Computed values

tetragonal La4Ni3O10 [I4/mmm] by r2SCAN+U → saturation magnetisation μ_0M_s 0.23 T, spin polarisation P(EF) 100 %
dolomite-type BaTi(BO3)2, H_i defect, under the most favorable growth conditions for the defect by r2SCAN with HSE06 band edges (remark: The perfect crystal gains by a distortion that a defect or a carrier set off in another calculation, so it is probably unstable at 0 K, and these numbers are for the undistorted form) → defect formation energy of the +1 charge state for EF at the valence band edge -1.78 eV, defect formation energy of the 0 charge state for EF at the valence band edge 1.46 eV, defect formation energy of the -1 charge state for EF at the valence band edge 4.92 eV
Sr2Pt3ZnGe4 [P-4m2], (001) surface, ending in Sr over Pt and, on the other side, ending in Ge over PtZn by r2SCAN → average surface energy of the two slab faces 1.18 J m-2, average of the principal surface stresses (mean of both faces, tension positive) -0.3 N/m
2H-MoS2 [P63/mmc], F on S's site next to P on S's site by r2SCAN → (0/-) charge transition level above the VBM 0.85 eV
orthorhombic La2NiSb(1 0 1) [Pnma], Sb termination above La by r2SCAN+rVV10 → electron work function 3.60 eV
Ca2Pb [Pnma], Sb on Pb's site, in the growth that favours it most by r2SCAN with HSE06 band edges (remark: further charges may be stable) → defect formation energy of the +1 charge state for EF at the valence band edge 0.04 eV, defect formation energy of the 0 charge state for EF at the valence band edge 0.39 eV
MoAl4 [Cm], (021) surface, ending in Al over Al and Al by r2SCAN → electron work function 4.30 eV
monoclinic InGaZnO4 [P2/m], Hf_In–Al_Zn, compositionally ordered alloy by PBE0 → binding energy (positive if bound) for Al_Zn• + Hf_In• ⇌ (Al_Zn-Hf_In)•• -0.19 eV
monoclinic CaGa2O4, Ca_Ga defect, Wyckoff 4e, x = 0.3, y = 0.1, z = 0.89 by r2SCAN with HSE06 band edges (remark: further charges may be stable) → emission bandwidth at 300 K for electron capture by a center of charge 0 0.74 eV
Ba2MgBiSb [Cmc21], Bi vacancy by r2SCAN+rVV10 with HSE06 band edges → ZPL position for hole capture by a center of charge 0 0.91 eV, relaxation energy for hole capture in charge state 0 0.22 eV, mean phonon energy Eph for capture of a hole by the 0 charge state 18 meV, Huang–Rhys factor (lower bound) for hole capture in the 0 charge state 12.3, classical barrier for nonradiative hole capture in charge state 0 0.53 eV, peak emission energy Eem for hole capture at charge 0 (if radiative) 0.69 eV
monoclinic Sr2InTaO6 [C2/m], V_Ta defect by DD-RSH-CAM (remark: further charges may be stable) → (3-/5-) charge transition level above the VBM 3.16 eV, (3-/5-) charge transition level below the CBM 3.95 eV
tetragonal Pb2ZrTiO6 [I4mm], neutral V_O defect, 8c site (0.24, 0.24, 0.68), under O-rich conditions by r2SCAN → unrelaxed formation energy E_f 5.59 eV, change in total magnetic moment 0.0 μB
Tl10Hg3Cl16 [I4/m], neutral Cl vacancy, site 4e at 0 0 0.1, Cl-rich by r2SCAN+rVV10 → formation enthalpy 2.51 eV
rhombohedral SnVO2(0001) [R-3m], a half layer of Sn termination above O by r2SCAN → electron work function 3.69 eV
tetragonal BaAg2Sn2(1 0 3) [I4/mmm], Ag termination above Sn by r2SCAN → surface energy per unit area 0.58 J m-2
LuNbO4 [P2/c], Nb on Lu's site by r2SCAN with HSE06 band edges → ZPL position for hole capture by a center of charge +1 3.05 eV, relaxation energy for hole capture in charge state +1 0.69 eV, mean phonon energy Eph for capture of a hole by the +1 charge state 80 meV, Huang–Rhys factor (lower bound) for hole capture in the +1 charge state 8.7, classical barrier for nonradiative hole capture in charge state +1 2.01 eV, peak emission energy Eem for hole capture at charge +1 (if radiative) 2.36 eV
tetragonal KNaNdTaO5 [P4/nmm], Mn_Ta defect by r2SCAN with HSE06 band edges (remark: further charges may be stable) → number of unpaired spins in charge state +1 1, number of unpaired spins in charge state 0 2, number of unpaired spins in charge state -1 3, number of unpaired spins in charge state -2 4
beta-Si3N4, O_i–Mg_Si by PBE0 (remark: Mg_Si–O_i(0) can rearrange into a lower defect; Mg_Si–O_i can rearrange into a lower defect) → binding energy (positive if bound) for Mg_Si× + O_i× ⇌ (Mg_Si-O_i)× 1.39 eV
BaNb(PO4)2 [C2/m], neutral O vacancy, site 4i at 0.31 0 0.89, O-rich by r2SCAN → formation enthalpy 4.59 eV
orthorhombic Sr5CaAl2O8F2 [Fmm2] by r2SCAN with HSE06 band edges (remark: only lower bounds) → p-type limit of EF − EV 0.74 eV, n-type doping limit below the CBM 1.79 eV
Fe2P-type Pt2Ge(11-21) [P-62m], 2 Ge termination above 2 Pt by r2SCAN → electron work function 5.18 eV
trigonal AgMgAlF6(10-12) [P-31c], 3 F termination above F by r2SCAN → surface energy per unit area 0.52 J m-2
monoclinic Ag2ZnSiS4(0 1 0) [Pc], S termination above AgZnS by r2SCAN → isotropic surface stress f (tensile positive) 0.4 N/m
CdGeP2 chalcopyrite, Sb_Ge defect by DD-RSH-CAM → (+/0) charge transition level above the VBM 1.57 eV, (+/0) charge transition level below the CBM 0.13 eV, (0/-) charge transition level above the VBM 1.60 eV, (0/-) charge transition level below the CBM 0.11 eV